Simulation summary

bare Ir(111), band of the C-H stretch of CH bonded to two C, Ir and Pt (2 modes per cell) at the reacting site after the step Pt(MeCp)Me3 → C9H15Pt* + H* (Pt(MeCp)Me3 dissociates at a C-H bond of the ring's methyl), 1.0 nm² cell
functional: DFT (PBEsol)
remark: the product may have lower forms
mean length of the bonds involved in the stretch: 1.096 angstrom

H-saturated Si(100)-2×1 (two H per dimer, one on each Si), band of the C-C stretch of CH bonded to two C (mixed with the bend of CH bonded to two C; the highest in wavenumber of 3 such; one mode per cell) at the reacting site after the step Si-H* + CoCp2 → Si-C5H5* + CoH(C5H5), cell area 1.2 nm²
functional: DFT (PBEsol)
remark: the product may have lower forms
mean length of the bonds involved in the stretch: 1.368 angstrom

bare rhodium (111) substrate, band of the antisymmetric C-H stretch of CH3 bonded to two Rh (one mode per cell) at the reacting site before the step Me* + H* → CH4 (earlier: CH4 dissociates at a bond to H), cell area 1.0 nm²
functional: r2SCAN+rVV10
mean length of the bonds involved in the stretch: 1.095 angstrom
longitudinal Cartesian force constant between the bonded atoms: 29.8 eV/Å²

2×1-reconstructed (100) face of germanium with each row consisting of identically oriented OH–Ge–Ge–H dimers, band of the Hf-N stretch of N bonded to two C and Hf (mixed with the N-C stretch of CH2 bonded to C and N; the 2nd highest in wavenumber of 3 such; one mode per cell) at the reacting site after the step O-H* + Hf(NEtMe)4 → O-Hf(NEtMe)3* + HNEtMe, cell area 1.3 nm²
functional: r2SCAN+rVV10
remark: the product may have lower forms
mean length of the bonds involved in the stretch: 2.048 angstrom
longitudinal Cartesian force constant between the bonded atoms: 16.9 eV/Å²
relative contribution of the named vibration to the band: 30 %

hydroxylated α-Al2O3(0001), with 15.3 bridging OH per nm², band of the Al-O stretch of OH bonded to two Al (5 modes per cell) at the reacting site before the step O-H* + O-HfCl3* → (O)2HfCl2* + HCl (earlier: HfCl4 binds at O-H and loses Cl as HCl), 1.4 nm² cell
functional: r2SCAN+rVV10
mean length of the bonds involved in the stretch: 1.804 angstrom
longitudinal Cartesian force constant between the bonded atoms: 11.8 eV/Å²

a-InGaZnO$_{4}$ terminated by OH at an areal density of 6.9 nm⁻², band of the Ga-O stretch of OH bonded to Ga and W (mixed with the antisymmetric W-F stretch of F bonded to W; Ga-F stretch of F bonded to Ga and W; one mode per cell) at the reacting site before the step O-H* + O-WF5* → (O)2WF4* + HF (earlier: WF6 binds at O-H and loses F as HF), cell area 1.2 nm²
functional: DFT (PBEsol)
remark: one small patch, and a learned potential made the glass
mean length of the bonds involved in the stretch: 1.964 angstrom

hydroxylated (101) face of α-cristobalite SiO$_{2}$ with 4.9 OH nm⁻² present as single silanols, band of the O-H stretch of weakly hydrogen-bonded OH bonded to Si (the higher in wavenumber of 2 such; 2 modes per cell) at the reacting site before the step O-H* + HfCp(NMe2)3 → O-Hf(C5H5)(NMe2)2* + HNMe2, cell area 1.6 nm²
functional: rev-vdW-DF2
mean length of the bonds involved in the stretch: 0.976 angstrom

a-HfO$_{2}$ terminated by OH at an areal density of 6.7 nm⁻², band of the antisymmetric Hf-O stretch of OH bonded to two Hf (one mode per cell) at the reacting site after the step O-H* + HfCl4 → O-HfCl3* + HCl, cell area 1.2 nm²
functional: rev-vdW-DF2
remark: one small patch, and a learned potential made the glass; the product may have lower forms
mean length of the bonds involved in the stretch: 2.136 angstrom

bare Mo(110), band of the C-C stretch of CH2 bonded to C and Ru (mixed with the C-C stretch of CH3 bonded to C; one mode per cell) at the reacting site after the step Ru(dmbd)(CO)3 → Ru(dmbd)(CO)2* + CO* (dmbd = 2,3-dimethylbutadiene), 1.1 nm² cell
functional: DFT (PBEsol)
remark: the product may have lower forms
mean length of the bonds involved in the stretch: 1.433 angstrom

hydroxylated hexagonal La$_{2}$O$_{3}$(0001) surface with 10.0 OH/nm², band of the antisymmetric Hf-O stretch of O bonded to Hf and three La (mixed with the antisymmetric La-O stretch of O bonded to Hf and three La; one mode per cell) at the reacting site after the step O-H* + O-HfCl3* → (O)2HfCl2* + HCl (earlier: HfCl4 binds at O-H and loses Cl as HCl), cell area 1.2 nm²
functional: rev-vdW-DF2
remark: one of several forms of this termination; the product may have lower forms
mean length of the bonds involved in the stretch: 2.035 angstrom

β-Si$_{3}$N$_{4}$(0001) (NH$_{2}$: 6.0 nm⁻², NH: 6.0 nm⁻²), band of the C-N stretch of N bonded to C and Mo (mixed with the Mo-N stretch of N bonded to C and Mo; the higher in wavenumber of 2 such; one mode per cell) at the reacting site after the step N-H* + Mo(NtBu)2(NMe2)2 → N-Mo(NtBu)2(NMe2)* + HNMe2, cell area 1.5 nm²
functional: DFT (PBEsol)
remark: the product may have lower forms
mean length of the bonds involved in the stretch: 1.435 angstrom

bare Ru(0001), band of the symmetric Ru-C stretch of CH2 bonded to C and three Ru (mixed with the skeletal bend at Ru bonded to C and 9 Ru; one mode per cell) at the reacting site before the step Et* → CH2=CH2* + H* (earlier: Et is adsorbed alone), 1.0 nm² cell
functional: DFT (PBEsol)
mean length of the bonds involved in the stretch: 2.173 angstrom

bare W(110), band of the C-O stretch of O bonded to C and W (mixed with the antisymmetric deformation of CH3 bonded to C; the higher in wavenumber of 2 such; one mode per cell) at the reacting site after the step Ru(dmbd)(CO)3 → Ru(dmbd)(CO)2* + CO* (dmbd = 2,3-dimethylbutadiene), 1.1 nm² cell
functional: DFT (PBEsol)
remark: the product may have lower forms
mean length of the bonds involved in the stretch: 1.263 angstrom

bare InP(110), band of the Hf-P stretch of P bonded to Hf and three In (mixed with the symmetric Hf-Cl stretch of Cl bonded to Hf and In; motion of the slab's own bonds; one mode per cell) at the reacting site after the step HfCl4 → HfCl3* + Cl*, 1.5 nm² cell
functional: rev-vdW-DF2
remark: the product may have lower forms
mean length of the bonds involved in the stretch: 2.488 angstrom

hydroxylated monoclinic ZrO2(-111), with 4.5 bridging OH per nm², band of the Hf-Cl stretch of Cl bonded to Hf (mixed with the antisymmetric Zr-O stretch of O bonded to Hf and two Zr; one mode per cell) at the reacting site after the step O-H* + HfCl4 → O-HfCl3* + HCl, 1.3 nm² cell
functional: DFT (PBEsol)
remark: the product may have lower forms
mean length of the bonds involved in the stretch: 2.371 angstrom

clean Si$_{0.25}$Ge$_{0.75}$(001)-(2×1) surface, band of the Si-C stretch of CH3 bonded to Si (mixed with the wag of SiH2 bonded to C and Si; one mode per cell) at the reacting site after the step SiH3CH3(g) → SiH2CH3* + H* (at the two atoms of one dimer (bare Si and bare Si)), cell area 2.5 nm²
functional: r2SCAN+rVV10
remark: the product may have lower forms
mean length of the bonds involved in the stretch: 1.871 angstrom
longitudinal Cartesian force constant between the bonded atoms: 14.3 eV/Å²
relative contribution of the named vibration to the band: 68 %

hydroxylated bixbyite Y2O3(111), with 3.1 bridging OH per nm², band of the symmetric C-H stretch of CH3 bonded to Si (3 modes per cell) at the reacting site after the step O-H* + SiMe3(NMe2) → O-SiMe3* + HNMe2, 1.9 nm² cell
functional: r2SCAN+rVV10
remark: the product may have lower forms
mean length of the bonds involved in the stretch: 1.098 angstrom
longitudinal Cartesian force constant between the bonded atoms: 29.3 eV/Å²